First-principles data

rocksalt cadmium monosulfide [No. 225], Sn substituting for S (Sn_S), sublattice concentration 1/16 by MS-PBEl (remark: doubtful) => total spin magnetic moment of the cell 2.001 μ_B, maximum local spin moment 0.439 μ_B